Computed values

1. bare (110) face of RuAl, C atom (bonded to O and Ru, and to 2 Ru and Al of the surface; one of 3 alike) of intact adsorbed tricarbonyl(1,3-cyclohexadiene)ruthenium, surface concentration Γ = 1.00 nm⁻²: RPBE ΔSCF on r2SCAN+rVV10 geometries (remark: not checked against measurements) core-level C 1s binding-energy shift (relative to C bonded to O and Ru in gaseous Ru(chd)(CO)3, after adding the adsorbate-free surface's work function) -2.72 eV
2. adsorbate-free Ru (0001) facet, C atom (bonded to 3 H and O) of intact adsorbed SiMe3(OMe), surface concentration Γ = 0.99 nm⁻²: r2SCAN ΔSCF on r2SCAN+rVV10 geometries (remark: its lab check passed, but had no case like this) C 1s binding energy (referenced to the Fermi level, calibrated to one measured line) 286.15 eV